Formula  Space group  System  Theory  Result
GaSiAsSe  P3m1, no. 156  -  r²SCAN+rVV10  u_rms,∥c(Se, 298 K) 0.125 Å; square root of the mean-square displacement (MSD) of Se along an axis normal to c at 298 K 0.094 Å
NdYbS₃  Cmcm, no. 63  at T = 300 K  DFT-r2SCAN  ω at 50% κph accumulation (100 nm grains) 65 1/cm; ω at 90% κph accumulation (100 nm grains) 144 1/cm
beta-hafnium nitride iodide  -  at T = 300 K  r²SCAN+rVV10  third- to second-order force ratio F3/F2 in percent at classical thermal displacements 13; percent of heat-carrying phonon scattering due to four-phonon processes 8; percent of lattice heat conduction due to interband phonon tunneling 1
AgCuFe2O4  P-6m2  -  r²SCAN+U and HSE06  ion-clamped dielectric constant 6.15; phonon contribution to the static permittivity 7.38; refraction index 2.48; birefringence δ 0.165; R (below Eg) 0.181; clamped-ion polarisability 14.4 Å³ per formula unit